Calculated properties

When PtCu4Ni2 intermetallic (P-1) is calculated with optB86b-vdW, the theoretical energy band gap is 0.00 eV.
We ran vdW-DF-C09 on Mg3YLu2Co2Au (Amm2) and found that its theoretical energy band gap is 0.00 eV.
We ran GGA-PBEsol on ZnPbH6 (R-3m) and found that its theoretical energy band gap is 0.00 eV.
When the zirconium iron osmium boride ZrFeOs2B2 (Cmmm) (120-degree spiral spin configuration) is calculated with GGA-PBEsol, the theoretical energy band gap is 0.00 eV.
When Tl2Sc2As2O (I4/mmm) (on the lattice of K2Sc2As2O) is calculated with r²SCAN+rVV10, the theoretical energy band gap is 0.00 eV.
When Ca2AsI (P3m1) is calculated with PBE0, the theoretical energy band gap is 3.51 eV.
We ran r²SCAN+D3(BJ) on Ga2Te2ClBr (Cm) (cell parameters taken from Al2Te2ClBr) and found that its theoretical energy band gap is 1.43 eV.
When Zn2SnGeW2O12 (P-3) is calculated with evGW0@r²SCAN, the theoretical energy band gap is 4.10 eV.
When RhAgCu2 intermetallic (Pmm2) is calculated with LDA, the theoretical energy band gap is 0.00 eV.
When Y2Al3BN6 (R3) is calculated with r²SCAN, the theoretical energy band gap is 3.04 eV.
When Mn4Ru8SbAs3 (Pm-3m) (uniaxial [001] strain of -2.25%) is calculated with GGA-PBEsol, the theoretical energy band gap is 0.00 eV.
We ran GW (G0W0 from r²SCAN) on the copper gold aluminum selenide CuAuAl2Se4 (I-4) (at 2 GPa) and found that its theoretical energy band gap is 1.63 eV.
We ran LDA on Ti3SeTe5 (P3m1) and found that its theoretical energy band gap is 0.00 eV.
We ran HSE on the barium tin oxide Ba3SnO4 (Amm2) and found that its theoretical energy band gap is 2.48 eV.
We ran TM on Fe2Co intermetallic (P-3m1) ((0001) plane strained biaxially by -1.2%) and found that its theoretical energy band gap is 0.00 eV.
We ran SCAN0 on the yttrium scandium rhodium telluride YScRh2Te2 (P-4m2) and found that its theoretical energy band gap is 1.70 eV.